At the HSE06 hybrid DFT level, a substitutional vanadium impurity at the Sn site in tin platinum oxide (SnPtO₄) [P2/m, #10] (1 of 4 replaced) (remark: doubtful: a hybrid seldom loses a moment, so this one has probably kept a false state from its start) shows a theoretical largest gap near EF of 0.630 eV, a theoretical energy gap between occupied and unoccupied states of 0.000 eV, a net spin magnetisation per cell of 0.000 Bohr magnetons and a largest atomic spin magnetic moment of 0.000 Bohr magnetons.

According to HSE06 hybrid DFT, Ba₂ZnNAs [P2₁/m, #11] has a closest atom–atom distance of 1.927 Å.